First-principles data

crystal; symmetry; theory; electron effective mass [mₑ]
PdTeO3; P21/m; mBJ; 0.69